{"formula": "Sc4RhIn", "sg": "F-43m", "case": "(110) surface", "xc": "DFT (r2SCAN)", "vacuum work function [eV]": 3.87}
{"formula": "Hf2Ni2Rh4B", "sg": "I4/mmm", "case": "(213) surface", "xc": "DFT (r2SCAN)", "vacuum work function [eV]": 4.44}
{"formula": "Zr3Ag4", "sg": "I4/mmm", "case": "(112) surface", "xc": "DFT (r2SCAN)", "vacuum work function [eV]": 3.82}
{"formula": "tetragonal Pd₅Se₄ (110) surface", "sg": "I4/m", "xc": "DFT (r2SCAN)", "vacuum work function [eV]": 5.14}
{"formula": "orthorhombic ScAlGe (130) surface", "sg": "Cmcm", "xc": "DFT (r2SCAN)", "vacuum work function [eV]": 4.15}
{"formula": "tetragonal ScHf₂Sb (001) surface", "sg": "I4̄", "xc": "DFT (r2SCAN)", "vacuum work function [eV]": 3.68}
{"formula": "trigonal Pd₂₅Ge₉ (112̄0) surface", "sg": "P3̄", "xc": "r2SCAN+rVV10", "vacuum work function [eV]": 4.72}
{"formula": "orthorhombic LuPtSi (210) surface", "sg": "Pnma", "xc": "DFT (r2SCAN)", "vacuum work function [eV]": 3.98}
{"formula": "trigonal Hf₆ON₂ (0001) surface", "sg": "P3̄1m", "xc": "DFT (r2SCAN)", "vacuum work function [eV]": 4.44}
{"formula": "tetragonal ThCr₂Si₂C (102) surface", "sg": "P4/mmm", "xc": "DFT-PBEsol", "vacuum work function [eV]": 4.00}
{"formula": "hexagonal Ti₅Sn₃O (101̄2) surface", "sg": "P6₃/mcm", "xc": "DFT (r2SCAN)", "vacuum work function [eV]": 4.16}
{"formula": "orthorhombic Ca₃Au₂Bi₂ (041) surface", "sg": "Cmmm", "xc": "DFT-PBEsol", "vacuum work function [eV]": 3.39}
{"formula": "orthorhombic PrGeSi (015) surface", "sg": "Imma", "xc": "DFT (r2SCAN)", "vacuum work function [eV]": 3.66}
{"formula": "Ho3S4", "sg": "Cmmm", "case": "(010) surface", "xc": "DFT (r2SCAN)", "vacuum work function [eV]": 3.52}
{"formula": "hexagonal Ta₃N (213̄0) surface", "sg": "P6₃22", "xc": "DFT (r2SCAN)", "vacuum work function [eV]": 3.71}
{"formula": "C40 tantalum disilicide (224̄3) surface", "sg": "P6₄22", "experimental value": "TaSi2 (P6222): work function 4.71 eV (298 K)", "xc": "DFT (r2SCAN)", "vacuum work function [eV]": 4.47}